DFT results

* barium magnesium platinum germanide Ba$_{2}$MgPt$_{3}$Ge$_{4}$ (space group P$\bar{4}$m2): DFT (r2SCAN) partial DOS of Ba 5d states at E$_{F}$ per eV and Ba atom 0.46, partial DOS of Pt 5d states at E$_{F}$ per eV and Pt atom 0.33, partial DOS of Ge 4s states at E$_{F}$ per eV and Ge atom 0.047, partial DOS of Ge 4p states at E$_{F}$ per eV and Ge atom 0.58
* cesium potassium mercury hydride Cs$_{3}$KHg$_{2}$H$_{8}$ (space group P$\bar{3}$m1): r2SCAN shifted to the HSE06 gap energy at which direct absorption first reaches 1 per micrometre 4.58 eV, calculated absorption onset relative to the band gap 0.32 eV, energy at which direct absorption first reaches 10 per micrometre 4.80 eV, direct-transition absorption coefficient α(589 nm) 0.00 per μm, ideal solar cell efficiency for a 0.5 μm thick absorber with direct absorption only 0.0 %